Formula	Symmetry	Method	Remark	Energy relative to the Amm2 ordering with 33% unlike pairs [meV per atom]
Zr3Pd3Al2Ga	Ama2	DFT (LDA)	doubtful: it includes the strain energy of another functional's geometry	2.323